Calculated properties

Q: What does r2SCAN give for Gd2Cu(SeO3)4 [P21/c]?
A: The net magnetic moment is 0.68 μB per atom.

Task: estimate the r2SCAN result for orthorhombic Pd3 Pt3 Sn2 [Pmmm, No. 47].
Answer: states at the Fermi level per eV per atom of its element (Pd 4d) 0.21, states at the Fermi level per eV per atom of its element (Pt 5d) 0.27, states at the Fermi level per eV per atom of its element (Sn 5s) 0.001 and states at the Fermi level per eV per atom of its element (Sn 5p) 0.067

Task: estimate the r2SCAN result for monoclinic Ge2 O12 Y5 [C2/m, No. 12].
Answer: mean Bader charge (Y) 2.25 e, mean Bader charge (Ge) 2.52 e and mean Bader charge (O) -1.36 e

Task: estimate the r2SCAN result for orthorhombic As1 Co2 N1 Y1 [Cmcm, No. 63] (remark: metallic, and in good metals electrons carry most of the heat).
Answer: bulk over shear modulus 1.93, longitudinal sound speed 6.03 km/s, transverse sound speed 3.34 km/s, mean sound speed 3.72 km/s, Debye temperature 467 K and minimum lattice thermal conductivity 1.3 W/(m K)

Task: estimate the r2SCAN result for Sc4AgAu2Zn [R-3m].
Answer: electrons per atom (filled shells, Sc 3d) 1.9, band centre from the Fermi level (filled shells, Sc 3d) -2.09 eV, electrons per atom (filled shells, Ag 4d) 9.7, band centre from the Fermi level (filled shells, Ag 4d) -5.47 eV, electrons per atom (filled shells, Au 5d) 9.6 and band centre from the Fermi level (filled shells, Au 5d) -5.24 eV

Q: What does r2SCAN with spin–orbit coupling give for triclinic Ba1 F8 Mg1 Zn2 [P-1, No. 2]?
A: The valence spin splitting is 0.00 meV, the valence spin splitting coefficient α is 0.00 eV Å, the conduction spin splitting is 0.00 meV and the conduction spin splitting coefficient α is 0.00 eV Å.

Q: What does r2SCAN give for BaIn2As2O7 [R32]?
A: The computed least direct gap is 3.48 eV.

Q: What does r2SCAN give for Hf3In [Pm-3m] (remark: metallic, and in good metals electrons carry most of the heat)?
A: The electronic thermal conductivity by Wiedemann Franz at 300 K is 21 W/(m K), the bulk over shear modulus is 1.64, the longitudinal sound speed is 3.98 km/s, the transverse sound speed is 2.31 km/s, the mean sound speed is 2.56 km/s, the Debye temperature is 275 K and the minimum lattice thermal conductivity is 0.62 W/(m K).